First-principles data

[r2SCAN+rVV10] C15H13FO2 in P-1: principal component of the electric field gradient at the fluorine site = 27.8 ×10²¹ V/m², EFG asymmetry parameter η at the F site = 0.01
[r2SCAN] rhombohedral Be1 Ru3 U2 in R-3m, no. 166: principal component of the electric field gradient at the ruthenium site = 19.2 ×10²¹ V/m², EFG asymmetry parameter η at the Ru site = 0.41, abs(C_Q) for Ru = 214 MHz, highest-frequency Ru NQR line = 62.3 MHz, principal component of the electric field gradient at the beryllium site = -0.38 ×10²¹ V/m², EFG asymmetry parameter η at the Be site = 0.00
[r2SCAN+U] cubic Mn1 O6 Sr2 Zr1 in Fm-3m, no. 225: principal component of the electric field gradient at the strontium site = 0.00 ×10²¹ V/m², principal component of the electric field gradient at the manganese site = -0.005 ×10²¹ V/m², EFG asymmetry parameter η at the Mn site = 0.00, abs(C_Q) for Mn = 0.042 MHz, highest-frequency Mn NQR line = 0.013 MHz, principal component of the electric field gradient at the zirconium site = -0.007 ×10²¹ V/m²
[r2SCAN+rVV10] orthorhombic Au1 Cd1 Fr1 S2 in Cmme, no. 67: principal component of the electric field gradient at the francium site = 6.17 ×10²¹ V/m², EFG asymmetry parameter η at the Fr site = 0.17, principal component of the electric field gradient at the cadmium site = 5.37 ×10²¹ V/m², EFG asymmetry parameter η at the Cd site = 0.15, principal component of the electric field gradient at the sulfur site = 4.34 ×10²¹ V/m², EFG asymmetry parameter η at the S site = 0.45
[r2SCAN] monoclinic K1 Na3 O5 Ru1 in C2/m, no. 12: principal component of the electric field gradient at the potassium site = 2.12 ×10²¹ V/m², EFG asymmetry parameter η at the K site = 0.67, abs(C_Q) for K = 3.09 MHz, highest-frequency K NQR line = 1.65 MHz, principal component of the electric field gradient at the ruthenium site = -29.1 ×10²¹ V/m², EFG asymmetry parameter η at the Ru site = 0.06
[r2SCAN] monoclinic Ca2 N4 Ti1 Zr1 in P2/m, no. 10: principal component of the electric field gradient at the zirconium site = 3.29 ×10²¹ V/m², EFG asymmetry parameter η at the Zr site = 0.15, abs(C_Q) for Zr = 14.0 MHz, highest-frequency Zr NQR line = 4.18 MHz, principal component of the electric field gradient at the titanium site = -1.13 ×10²¹ V/m², EFG asymmetry parameter η at the Ti site = 0.92
[r2SCAN+rVV10] Pb2EuS3 in P-3m1: principal component of the electric field gradient at the lead site = 0.17 ×10²¹ V/m², EFG asymmetry parameter η at the Pb site = 0.00, principal component of the electric field gradient at the europium site = 1.87 ×10²¹ V/m², EFG asymmetry parameter η at the Eu site = 0.00, abs(C_Q) for Eu = 40.8 MHz, highest-frequency Eu NQR line = 12.2 MHz
[r2SCAN+U+rVV10] trigonal Br3 I1 Mn2 in P-3m1, no. 164: principal component of the electric field gradient at the iodine site = 1.20 ×10²¹ V/m², EFG asymmetry parameter η at the I site = 0.00, abs(C_Q) for I = 19.9 MHz, highest-frequency I NQR line = 5.97 MHz, principal component of the electric field gradient at the bromine site = -4.41 ×10²¹ V/m², EFG asymmetry parameter η at the Br site = 0.48